## near-interface P vacancy, Al₂O₃ on In-terminated (001) InP, at 2.0 Å into InP off interface 1, the cation-terminated InP (001) upper face bordering Al₂O₃, with bonds to 4 In
TASK results
remark: one site in one model; one charge is only metastable; includes a wider rearrangement of the stack; the same calculation in HSE06 missed its lab check
thermodynamic charge-state transition energy (+3/+1) from the valence band top of InP: -0.28 eV
thermodynamic charge-state transition energy (+2/+1) from the valence band top of InP: -0.68 eV

## In DB (neighbors: 2 P, 1 O) near the HfO₂/InP(001) interface (In-terminated InP), interface 2: InP(001)/HfO₂, lower InP face, cation termination, 1.0 Å into InP
TASK results
remark: one site in one model; one charge is only metastable; the carrier is trapped on other atoms nearby; the same calculation in HSE06 failed its lab check on Si and SiC
thermodynamic charge-state transition energy (+1/-1) from the valence band top of InP: 1.79 eV